Computed values

Task: estimate the r2SCAN meta-GGA result for the (100) surface of Ag5Cu3 (C2/m) (9.0 Å film).
Answer: surface formation energy 1.27 J/m²